r2SCAN meta-GGA gives Cs3Ta(O2)4 [I-42m] a κ_lat along the a axis at 300 K from the phonon Boltzmann equation in r2SCAN of 0.71 W/(m·K), a lattice thermal conductivity along the b axis at 300 K (BTE, r2SCAN) of 0.71 W/(m·K), a r2SCAN BTE lattice thermal conductivity along c at 300 K of 0.74 W/(m·K), a r2SCAN BTE mean free path Λ50 at 50% thermal conductivity accumulation at 300 K of 5.6 nm, an isotopically pure average lattice thermal conductivity at 300 K (r2SCAN, BTE) of 0.72 W/(m·K) and a four-phonon scattering rate of heat-carrying phonons normalized to their total rate at 300 K (Boltzmann equation, r2SCAN functional) of 22.0 %.

Boltzmann equation in r²SCAN+U, with Ca's mass set to 89 predicts that Ca2TaMoO6 [P21/c] (temperature: 300, grain: 50, mass of: Ca, mass: 89.0) (remark: without scattering by spins) has a Tr(κph)/3 at T = 300 K from the phonon Boltzmann equation at the r2SCAN+U level, with one atomic species assigned a different mass of 5.90 W/(m·K), a lattice thermal conductivity along the most conductive direction at 300 K from the Boltzmann transport equation (r2SCAN+U, atomic mass of one element changed) of 6.16 W/(m·K), a lowest directional κL at 300 K (r2SCAN+U, phonon BTE, one element's mass altered) of 5.71 W/(m·K), a max/min anisotropy of κ_lat at 300 K from the r2SCAN+U phonon BTE with mass substitution on one element of 1.08, a mean lattice thermal conductivity κl at 300 K with all elements monoisotopic and one assigned a different mass (Boltzmann transport, r2SCAN with a Hubbard U) of 5.94 W/(m·K) and an a-axis lattice thermal conductivity at 300 K (BTE, r2SCAN+U, atomic mass of one element modified) of 5.90 W/(m·K).

r2SCAN meta-GGA predicts that a (111)-oriented surface of AlCo6Sc12 [Im-3] has a surface energy per unit area of 1.48 J m-2.

r2SCAN meta-GGA predicts that B32 GaLi has a shear modulus μ of 41 GPa and an elastic modulus of 98 GPa.

r2SCAN meta-GGA predicts that Nb4Si5V2 [Ibam] has a theoretical density of 6.35 g/cm3, a signed distance to the hull of all other phases (positive above) of -15 meV per atom, a cohesive energy of 5.97 eV per atom and a total density of states (TDOS) at EF of 0.56 per eV per atom.

r2SCAN meta-GGA gives a (010)-oriented surface of Ba4OP2 [Cmce] an IP of 2.79 eV.

r²SCAN+rVV10 predicts that the (130) surface of CsErCdTe3 [Cmcm] has a surface energy per unit area of 0.39 J m-2.

r2SCAN meta-GGA gives InSc2Te [R-3m] a calculated band-gap energy of 0.00 eV.